{"formula": "lanthanum selenite", "sg": "P-1", "xc": "Boltzmann equation in the hybrid HSE06", "fraction of the lattice thermal conductivity due to wave-like tunneling at 300 K with the HSE06 hybrid functional [%]": 33, "ratio of largest to smallest principal lattice thermal conductivity at 300 K from the phonon Boltzmann equation at the HSE06 level": 1.28, "lattice thermal conductivity along the least conductive direction at 300 K (BTE, HSE06) [W/(m K)]": 0.93, "average frequency-normalised phonon broadening at 300 K at the HSE06 level [%]": 4.5, "direction-averaged lattice thermal conductivity κ_lat at 300 K from the HSE06 phonon BTE [W/(m K)]": 1.09}